Simulation summary

formula & case & functional & result \\
\hline
intermediate in aqueous HF2⁻ etching of the Si-N bond of Si(OH)3-NHSi(NH2)3, a silicon nitride cluster model & 3 further explicit waters, etchant at 1 mol/L, associative path; at this point: adduct & B3LYP-D4/C-PCM & Si–N(leaving group) distance 2.006 angstrom; d(Si–F) of the new bond 1.713 angstrom; bond angle between the newly attached and departing groups 176 ° \\
first intermediate in the aqueous cleavage of the Si-N bond of Si(NHSiH3)F2-NHSiH3 (a cluster model of silicon nitride) by two HF & 3 further explicit waters, etchant at 1 mol/L, its parts already together, associative path; at this point: adduct & B3LYP-D4/C-PCM & Si–N(leaving group) distance 1.766 angstrom \\
intermediate in the aqueous cleavage of the Si-N bond of Si(OH)3-NHSiH3 (a cluster model of silicon nitride) by water & 6 further explicit waters, in pure water, associative path; at this point: adduct & B3LYP-D4/C-PCM & Si–N(leaving group) distance 1.984 angstrom \\
third intermediate, H2F3⁻(aq) cleavage of Si-N in Si(NH2)2(OH)-N(SiH3)2 (Si₃N₄ cluster) & 3 further explicit waters, etchant at 1 mol/L, associative path; at this point: adduct & B3LYP-D4/C-PCM & Si–N(leaving group) distance 1.823 angstrom \\
second transition state in the aqueous cleavage of the Si-N bond of SiF2-NH in the ring SiF2NH(SiH2NH)3 (a cluster model of silicon nitride) by OH⁻ & 3 further explicit waters, etchant at 1 mol/L, associative path; at this point: 2 H transfers & B3LYP-D4/C-PCM & Si–N(leaving group) distance 1.725 angstrom; unsigned wavenumber of the imaginary mode 582 cm⁻¹ \\
first Si-N cleavage intermediate (silicon nitride cluster model Si(NHSiH3)2(NH2)-NH2, etchant H3PO4, aqueous) & 3 further explicit waters, etchant at 1 mol/L, associative path; at this point: adduct & B3LYP-D4/C-PCM & Si–N(leaving group) distance 1.755 angstrom; d(Si–O) of the new bond 1.820 angstrom; bond angle between the newly attached and departing groups 93 ° \\
SiF3-NHCH3 cluster (model for SiCN) at the second transition state of aqueous Si-N bond cleavage by acid hydrolysis with H3O⁺ & 3 further explicit waters, etchant at 1 mol/L, associative path; at this point: H transfer & B3LYP-D4/C-PCM & Si–N(leaving group) distance 1.929 angstrom; unsigned wavenumber of the imaginary mode 487 cm⁻¹ \\
the second intermediate in the aqueous cleavage of the Si-N bond of Si(NH2)2F-N(SiH3)2 (a cluster model of silicon nitride) by H3PO4 with H3O⁺ & 3 further explicit waters, etchant at 1 mol/L, its parts already together, associative path; at this point: adduct & B3LYP-D4/C-PCM & Si–N(leaving group) distance 1.718 angstrom; d(Si–O) of the new bond 1.668 angstrom; bond angle between the newly attached and departing groups 111 ° \\
first intermediate in the aqueous cleavage of the Si-N bond of Si(NH2)F2-NHSiH3 (a cluster model of silicon nitride) by two HF & 3 further explicit waters, etchant at 1 mol/L, its parts already together, associative path; at this point: adduct & B3LYP-D4/C-PCM & Si–N(leaving group) distance 1.722 angstrom \\
the third transition state in the aqueous cleavage of the Si-N bond of Si(CH2SiH3)(OH)2-NHSiH3 (a cluster model of SiCN) by F⁻ with NH4⁺ & 3 further explicit waters, etchant at 1 mol/L, its parts already together, associative path; at this point: H transfer & B3LYP-D4/C-PCM & Si–N(leaving group) distance 2.113 angstrom; unsigned wavenumber of the imaginary mode 780 cm⁻¹ \\
fifth transition state in the aqueous cleavage of the Si-N bond of Si(NH2)2F-N(SiH3)2 (a cluster model of silicon nitride) by water (helped by NH3) & 3 further explicit waters, etchant at 1 mol/L, associative path; at this point: Si-O forms & B3LYP-D4/C-PCM & Si–N(leaving group) distance 1.757 angstrom; unsigned wavenumber of the imaginary mode 128 cm⁻¹; Si-O distance (forming bond) 2.879 angstrom; angle between the incoming and leaving groups at the reaction center 178 ° \\
sixth transition state in the aqueous cleavage of the Si-N bond of Si(NH2)2(OH)-NHSiH3 (a cluster model of silicon nitride) by H3PO4 & 6 further explicit waters, etchant at 1 mol/L, associative path; at this point: Si-N breaks & B3LYP-D4/C-PCM & Si–N(leaving group) distance 3.024 angstrom; unsigned wavenumber of the imaginary mode 48 cm⁻¹ \\
second Si–N cleavage intermediate of SiF3-N(SiH3)2 (SiN_x cluster model) in aqueous medium with HF as the attacking reagent & 1 further explicit water, etchant at 1 mol/L, associative path; at this point: adduct & B3LYP-D4/C-PCM & Si–N(leaving group) distance 1.952 angstrom \\
aqueous H3PO4 + Si(NH2)2(OH)-NHSiH3 (nitride cluster model), fourth transition state of Si-N bond cleavage & 4 further explicit waters, etchant at 1 mol/L, associative path; at this point: H transfer & B3LYP-D4/C-PCM & Si–N(leaving group) distance 1.805 angstrom; unsigned wavenumber of the imaginary mode 746 cm⁻¹ \\
third intermediate in the aqueous cleavage of the Si-N bond of SiF3-NHSi(NH2)3 (a cluster model of silicon nitride) by HF with H3O⁺ & 3 further explicit waters, etchant at 1 mol/L, its parts already together, associative path; at this point: adduct & B3LYP-D4/C-PCM & Si–N(leaving group) distance 1.982 angstrom; d(Si–O) of the new bond 1.860 angstrom; bond angle between the newly attached and departing groups 87 ° \\
first transition state of Si-N bond cleavage by the F⁻ ion in Si(OH)3-NH2, a SiN_x cluster model, in aqueous solution & 6 further explicit waters, etchant at 1 mol/L, associative path; at this point: Si-F forms & B3LYP-D4/C-PCM & Si–N(leaving group) distance 1.895 angstrom; unsigned wavenumber of the imaginary mode 187 cm⁻¹; Si-F distance (forming bond) 2.327 angstrom; angle between the incoming and leaving groups at the reaction center 168 ° \\
the transition state of the gas-phase silylation Ta(N(CH3)2)5 + Si2H6 → Ta(N(CH3)2)4(SiH3) + SiH3N(CH3)2 & singlet path & ωB97X-D3(BJ) & Si-N distance (forming bond) 2.00 angstrom; Mayer bond order of the forming Si-N bond 0.52 \\
fifth intermediate in the aqueous cleavage of the Si-N bond of Si(NH2)F2-N(SiH3)2 (a cluster model of silicon nitride) by water (helped by NH3) & 3 further explicit waters, etchant at 1 mol/L, associative path; at this point: adduct & B3LYP-D4/C-PCM & Si–N(leaving group) distance 1.849 angstrom \\
the intermediate in the aqueous cleavage of the Si-N bond of Si(OH)3-N(CH3)SiH3 (a cluster model of SiCN) by H3PO4 & 3 further explicit waters, etchant at 1 mol/L, associative path; at this point: adduct & B3LYP-D4/C-PCM & Si–N(leaving group) distance 2.025 angstrom \\
first transition structure in the reaction where HF cleaves the Si–N bond of SiF3–N(SiH3)2 (a molecular model of silicon nitride) in water & no further explicit waters, etchant at 1 mol/L, associative path; at this point: Si-F forms and H transfer & B3LYP-D4/C-PCM & Si–N(leaving group) distance 1.762 angstrom; unsigned wavenumber of the imaginary mode 810 cm⁻¹; Si-F distance (forming bond) 2.283 angstrom; angle between the incoming and leaving groups at the reaction center 69 ° \\
third transition state in the aqueous cleavage of the Si-N bond of Si(NH2)(OH)2-N(SiH3)2 (a cluster model of silicon nitride) by HO2⁻ (keeping its O-O bond) & 3 further explicit waters, etchant at 1 mol/L, associative path; at this point: Si-O forms & B3LYP-D4/C-PCM & Si–N(leaving group) distance 1.792 angstrom; unsigned wavenumber of the imaginary mode 108 cm⁻¹; Si-O distance (forming bond) 2.599 angstrom; angle between the incoming and leaving groups at the reaction center 171 ° \\
first transition state of the Si-N bond-breaking wet-etch reaction of SiF3-NHSiH3 (SiN_x cluster model) with aqueous OH⁻ & no further explicit waters, etchant at 1 mol/L, associative path; at this point: Si-O forms and H transfer & B3LYP-D4/C-PCM & Si–N(leaving group) distance 1.659 angstrom; unsigned wavenumber of the imaginary mode 130 cm⁻¹; Si-O distance (forming bond) 2.827 angstrom; angle between the incoming and leaving groups at the reaction center 66 ° \\
gas-phase formation of Si(NH2)4 and HBr from SiBr(NH2)3 and NH3 by protonolysis & - & ωB97X-D3(BJ) & length of the new silicon–nitrogen bond in the first reaction product 1.72 angstrom; MBO(Si–N) for the new bond in the first product 1.18; Hirshfeld partial charge on the Si atom of the first product 0.46 e; length of the newly formed H–Br bond in the second product 1.42 angstrom; Mayer bond order of the new H-Br bond in the second product 0.99 \\
first intermediate in the aqueous cleavage of the Si-N bond of Si(OSiH3)2(NH2)-NHSiH3 (a cluster model of silicon oxynitride) by H3PO4 with H3O⁺ & 3 further explicit waters, etchant at 1 mol/L, its parts already together, associative path; at this point: adduct & B3LYP-D4/C-PCM & Si–N(leaving group) distance 1.749 angstrom \\
transition state 1 of the aqueous reaction in which water, aided by NH3, splits the Si–N bond of the Si nitride model cluster Si(NH2)2(OH)-N(SiH3)2 & 3 further explicit waters, etchant at 1 mol/L, associative path; at this point: Si-O forms and 2 H transfers & B3LYP-D4/C-PCM & Si–N(leaving group) distance 1.769 angstrom; unsigned wavenumber of the imaginary mode 676 cm⁻¹; Si-O distance (forming bond) 1.909 angstrom; angle between the incoming and leaving groups at the reaction center 93 ° \\
fourth intermediate in the aqueous cleavage of the Si-N bond of Si(OH)-NH at a corner of the cage Si4(NH)6, whose other corners bear H (a cluster model of silicon nitride) by H3PO4 & 3 further explicit waters, etchant at 1 mol/L, associative path; at this point: adduct & B3LYP-D4/C-PCM & Si–N(leaving group) distance 2.143 angstrom \\
second transition state in the aqueous cleavage of the Si-N bond of Si(CH3)(NH2)2-NHSiH3 (a cluster model of SiCN) by HF2⁻ with NH4⁺ & 3 further explicit waters, etchant at 1 mol/L, its parts already together, associative path; at this point: H transfer & B3LYP-D4/C-PCM & Si–N(leaving group) distance 1.732 angstrom; unsigned wavenumber of the imaginary mode 1038 cm⁻¹ \\
TS3 (SiF3-NHCH3 + HF, Si–N cleavage path, SiCN cluster model, aq.) & 3 further explicit waters, etchant at 1 mol/L, associative path; at this point: Si-O forms & B3LYP-D4/C-PCM & Si–N(leaving group) distance 1.908 angstrom; unsigned wavenumber of the imaginary mode 79 cm⁻¹; Si-O distance (forming bond) 3.036 angstrom; angle between the incoming and leaving groups at the reaction center 68 ° \\
IM3 of Si–N bond cleavage by F⁻(aq), Si(OH)3–N(CH3)SiH3 model cluster of SiCN & 3 further explicit waters, etchant at 1 mol/L, associative path; at this point: adduct & B3LYP-D4/C-PCM & Si–N(leaving group) distance 2.082 angstrom; d(Si–F) of the new bond 1.725 angstrom; bond angle between the newly attached and departing groups 175 ° \\
transition state 3 of HF2⁻/NH4⁺ attack on the Si-N bond of the SiCN model cluster Si(CH3)(OH)2-NHSiH3 in water & 3 further explicit waters, etchant at 1 mol/L, its parts already together, associative path; at this point: Si-N breaks & B3LYP-D4/C-PCM & Si–N(leaving group) distance 2.393 angstrom; unsigned wavenumber of the imaginary mode 135 cm⁻¹ \\
the second intermediate in the aqueous cleavage of the Si-N bond of Si(OH)3-NHSi(NH2)3 (a cluster model of silicon nitride) by OH⁻ & 3 further explicit waters, etchant at 1 mol/L, associative path; at this point: adduct & B3LYP-D4/C-PCM & Si–N(leaving group) distance 2.074 angstrom \\
fourth transition state in the aqueous cleavage of the Si-N bond of SiF3-N(SiH3)2 (a cluster model of silicon nitride) by F⁻ & 2 further explicit waters, etchant at 1 mol/L, associative path; at this point: Si-N breaks & B3LYP-D4/C-PCM & Si–N(leaving group) distance 2.585 angstrom; unsigned wavenumber of the imaginary mode 81 cm⁻¹ \\